First-principles data

HSE06+rVV10 on r2SCAN+rVV10 geometries run on single Sr atom on freestanding 1T-SnS2 monolayer with one S vacancy in the top S layer (remark: not checked against measurements; a trap on the path costs more to leave; the highest hop lies on one face, not in the crossing) finished: permeation barrier through the sheet from the upper side, relative to the adsorption site where the atom lands = 1.16 eV, activation energy for passing through the sheet from below, starting from the landing site = 1.51 eV
HSE06+rVV10 on r2SCAN+rVV10 geometries run on single Re atom on freestanding 1T-PtSe2 monolayer with one Se vacancy in the top Se layer (remark: not checked against measurements; from below, a trap on the path costs more to leave) finished: permeation barrier through the sheet from the upper side, relative to the adsorption site where the atom lands = 2.12 eV, activation energy for passing through the sheet from below, starting from the landing site = 1.21 eV
RPBE on r2SCAN+rVV10 geometries run on single Pd atom on a pristine 2D GaS sheet, one monolayer thick and freestanding (remark: not checked against measurements; a trap on the path costs more to leave) finished: energy barrier for passing through the monolayer from the landing site = 0.73 eV
HSE06+rVV10 on r2SCAN+rVV10 geometries run on single Mo atom on freestanding pristine monolayer 1T-PtS2 (remark: not checked against measurements; a trap on the path costs more to leave; this method shows no barrier at that structure) finished: energy barrier for passing through the monolayer from the landing site = -0.01 eV
r2SCAN+rVV10 run on isolated Fe atom on free-standing monolayer 1H-MoS2 containing a tilt grain boundary of misorientation angle 21.8° made of 5- and 7-membered rings with Mo-Mo homoelemental bonds (remark: not checked against measurements; leaving the opening costs more) finished: energy barrier for passing through the monolayer from the landing site = 0.84 eV
RPBE on r2SCAN+rVV10 geometries run on single Mo atom on free-standing ML 1H-MoS2 with a pair of nearest-neighbour vacant S columns (remark: not checked against measurements; a lower path may be missing; leaving the opening costs more) finished: energy barrier for passing through the monolayer from the landing site = 1.95 eV, activation energy for penetration of the sheet from its lowest-energy site = 2.18 eV
HSE06+rVV10 on r2SCAN+rVV10 geometries run on Au adatom on free-standing 1L 1H-MoTe2 with one top-face Te atom exchanged for O (remark: not checked against measurements) finished: permeation barrier through the sheet from the upper side, relative to the adsorption site where the atom lands = 1.29 eV, activation energy for passing through the sheet from below, starting from the landing site = 1.36 eV
HSE06+rVV10 on r2SCAN+rVV10 geometries run on single Ca atom on freestanding pristine graphene (remark: not checked against measurements; assumes that the spin changes freely) finished: energy barrier for passing through the monolayer from the landing site = 12.02 eV